We ran r²SCAN ΔSCF on r²SCAN+rVV10 geometries on an Al atom (in AlCl2; bonded to 2 Cl, and to 3 N of the surface) of the adsorbed product of the step N-H* + AlCl3 → N-AlCl2* + HCl on (0001) face of beta-Si3N4 bearing 6.0 NH2 and 6.0 NH species per square nanometre (θ = 0.67 nm⁻²) (remark: its lab check passed, but had no case like this; its calibration, in a metal, may not carry over; the product may have lower forms) and found that its Al 2p3/2 XPS binding energy referred to the vacuum level of the surface before adsorption and calibrated to a single measured peak is 78.40 eV. We ran r²SCAN ΔSCF on r²SCAN+rVV10 geometries on a surface Al atom (bonded to 5 O; 1.6 Å below the adsorbate-free surface's top heavy atom) beside reacted NbCl5 (split into Cl4Nb (on Al and O) and Cl (on Al)) on clean α-Al2O3(0001) slab (θ = 0.73 nm⁻²) (remark: its lab check passed, but had no case like this; its calibration, in a metal, may not carry over; other products may be lower) and found that its Al 2p3/2 XPS binding energy referred to the vacuum level of the surface before adsorption and calibrated to a single measured peak is 79.34 eV. We ran r²SCAN ΔSCF on r²SCAN+rVV10 geometries on a surface Al atom (bonded to 6 Ru and 3 Al, and to Mo of the adsorbate; 0.2 Å below the adsorbate-free surface's top heavy atom) beside intact adsorbed MoOCl4 on bare (110) face of RuAl (θ = 1.00 nm⁻²) (remark: its lab check passed, but had no case like this; its calibration, in a metal, may not carry over; at best metastable, as a reacted form is lower) and found that its EB(Al 2p3/2) (EF = 0, calibrated to one experimental line) is 71.70 eV. When an Al atom (in C4H10Al; bonded to 2 C, and to 4 Mo of the surface) of reacted AlEt3 (split into C4H10Al (on Mo) and C2H5 (on Mo)) on clean Mo(110) surface (θ = 0.89 nm⁻²) is calculated with RPBE ΔSCF on r²SCAN+rVV10 geometries (remark: its lab check passed, but had no case like this; its calibration, in a metal, may not carry over; other products may be lower), the EB(Al 2p3/2) (EF = 0, calibrated to one experimental line) is 72.20 eV. When a surface Al atom (bonded to 6 Ni and 4 Al, and to Cl of the adsorbate; level with the adsorbate-free surface's top heavy atom) beside reacted SiMeCl3 (split into CH3Cl2Si (on Ni) and Cl (on Al and Ni)) on bare (110) face of NiAl (θ = 1.08 nm⁻²) is calculated with RPBE ΔSCF on r²SCAN+rVV10 geometries (remark: its lab check passed, but had no case like this; its calibration, in a metal, may not carry over; other products may be lower), the EB(Al 2p3/2) (EF = 0, calibrated to one experimental line) is 72.96 eV. When an Al atom (bonded to 4 C; one of 2 alike) of gaseous trimethylaluminium dimer (Al2Me6) (single molecule in vacuum) is calculated with r²SCAN ΔSCF on r²SCAN+rVV10 geometries (remark: its lab check passed, but lacked some of these elements; its calibration, in a metal, may not carry over), the Al 2p3/2 core-electron binding energy (CEBE) relative to vacuum after calibration to a single measured line is 78.97 eV. When a surface Al atom (bonded to 9 Al, and to N of the adsorbate; 0.3 Å above the adsorbate-free surface's top heavy atom) beside intact adsorbed aniline on bare Al(111) (coverage 0.91 per nm²) is calculated with r²SCAN ΔSCF on r²SCAN+rVV10 geometries (remark: its lab check passed, but had no case like this), the EB(Al 2p3/2) (EF = 0, calibrated to one experimental line) is 73.07 eV, the Al 2p3/2 BE shift from the substrate signal is 0.42 eV, the initial-state contribution to the Al 2p3/2 core-level shift relative to the substrate peak is 0.43 eV and the final-state contribution to the Al 2p3/2 core-level shift relative to the substrate peak is -0.01 eV. We ran RPBE ΔSCF on r²SCAN+rVV10 geometries on an Al atom (in C4H13AlN; bonded to 2 H and N, and to 3 Cu of the surface) of reacted AlH3(NEtMe2) (split into C4H13AlN (on Cu) and H (on Cu)) on clean Cu(111) surface (θ = 1.14 nm⁻²) (remark: its lab check passed, but had no case like this; its calibration, in a metal, may not carry over; other products may be lower) and found that its EB(Al 2p3/2) (EF = 0, calibrated to one experimental line) is 73.04 eV. We ran r²SCAN ΔSCF on r²SCAN+rVV10 geometries on a surface Al atom (bonded to 3 N and 2 F; 1.7 Å below the adsorbate-free surface's top heavy atom) beside reacted SiCl4 (split into Cl3Si (on F) and Cl (on Al)) on AlN(0001) with 3/4 ML of F (1 ML = one per top-layer Al atom) (θ = 1.00 nm⁻²) (remark: its lab check passed, but had no case like this; the slab has an unscreened polarization field; the slab's own field lowers the top's lines by roughly 0.55 eV against the substrate's; its calibration, in a metal, may not carry over; other products may be lower) and found that its Al 2p3/2 XPS binding energy referred to the vacuum level of the surface before adsorption and calibrated to a single measured peak is 80.96 eV. When an Al atom (in C6H20AlN3; bonded to 3 N, and to O of the surface) of reacted Al(NMe2)3 (turned into C6H20AlN3 (with H2 from the slab, on O)) on a-SiO2 functionalized with OH at 4.1 groups/nm² (θ = 0.69 nm⁻²) is calculated with r²SCAN ΔSCF on r²SCAN+rVV10 geometries (remark: its lab check passed, but had no case like this; one small patch, and a learned potential made the glass; the surface is metastable, as it has a lower form; its calibration, in a metal, may not carry over; other products may be lower), the Al 2p3/2 XPS binding energy referred to the vacuum level of the surface before adsorption and calibrated to a single measured peak is 79.90 eV. We ran RPBE ΔSCF on r²SCAN+rVV10 geometries on an Al atom (bonded to 3 C, and to 3 Ru of the surface) of intact adsorbed AlEt3 on clean Ru(0001) surface (θ = 0.99 nm⁻²) (remark: its lab check passed, but had no case like this; partly dissociated, with a bond stretched by over 18%; its calibration, in a metal, may not carry over) and found that its EB(Al 2p3/2) (EF = 0, calibrated to one experimental line) is 72.73 eV. We ran PBEsol ΔSCF on r²SCAN+rVV10 geometries on an Al atom (bonded to 3 C, and to N of the surface) of intact adsorbed AlEt3 on bare TiN(100) (coverage 0.86 per nm²) (remark: its lab check passed, but had no case like this; its calibration, in a metal, may not carry over; the hole is probably overscreened in this small cell) and found that its EB(Al 2p3/2) (EF = 0, calibrated to one experimental line) is 73.21 eV. When an Al atom (in C2H6Al; bonded to 2 C, and to 2 O of the surface) of reacted AlMe3 (split into C2H7AlO (with OH from the slab, on O) and CH3 (on Si)) on Si(100)-(2×1):H,OH with one of each on every dimer and all OH along the same edge of the row (θ = 0.85 nm⁻²) is calculated with HSE06 ΔSCF on r²SCAN+rVV10 geometries (remark: its lab check passed, but had no case like this; its calibration, in a metal, may not carry over; other products may be lower), the Al 2p3/2 XPS binding energy referred to the vacuum level of the surface before adsorption and calibrated to a single measured peak is 77.54 eV. We ran r²SCAN ΔSCF on r²SCAN+rVV10 geometries on an Al atom (bonded to 3 C, and to O of the surface) of intact adsorbed AlEt3 on clean amorphous InGaZnO4 (θ = 0.86 nm⁻²) (remark: its lab check passed, but had no case like this; one small patch, and a learned potential made the glass; its calibration, in a metal, may not carry over; at best metastable, as a reacted form is lower) and found that its Al 2p3/2 XPS binding energy referred to the vacuum level of the surface before adsorption and calibrated to a single measured peak is 78.70 eV.